DFT results

crystal	system	method	remark	ΔE_sub [eV]
4H-silver	substitutional lutetium impurity (LuAg) (site 2 of 2), substitution level 1/36	r2SCAN	doubtful	-0.7
cubic zirconium(IV) nitride	fluorine-for-nitrogen substitution (FN), substitution level 1/16	HSE06	-	-0.7